DFT results

formula & system & theory & remark & result \\
\hline
N on O's site near the interface of SiO2 on Si(001) & 2-coordinated site (all Si) in amorphous SiO2, 0.5 Å away from interface 2 & hybrid DFT (HSE06) & one site in one model; one charge is only metastable; includes a wider rearrangement of the stack; this method missed its lab check & Et − Ev (+1/0), Si -0.83 eV; separation of the Si conduction-band bottom from the +1/0 charge-state transition level, E_CBM − ε 1.95 eV; ε(+1/0) − E_VBM, a-SiO2 3.03 eV; (+1/0) charge transition level below the CBM of amorphous SiO2 4.44 eV \\
silicon monovacancy near the interface of Al2O3 with the (001) face of silicon & 4.6 Å into the Si from interface 2, the lower (001) face of Si against Al2O3, at a site bonded to 4 Si & hybrid DFT (HSE06) & one site in one model; this method missed its lab check & Et − Ev (+1/0), Si 0.00 eV; separation of the Si conduction-band bottom from the +1/0 charge-state transition level, E_CBM − ε 1.13 eV; ε(+1/0) − E_VBM, a-Al2O3 3.41 eV; (+1/0) charge transition level below the CBM of amorphous Al2O3 2.03 eV \\